Computed values

(2×1)-reconstructed Si(100) surface with one H per dimer atom, to which 2.5 HF per nm² are then added, recoil ejection of F from the surface, topmost F, bonded to 1 surface Si atom, initial velocity along the outward normal, 1.18 nm² supercell, T = 0 K by r2SCAN → d(F–Si) for the bond to the surface before the kick 1.59 Å, atoms-in-molecules (AIM) charge on the kicked F before the impulse -0.84 e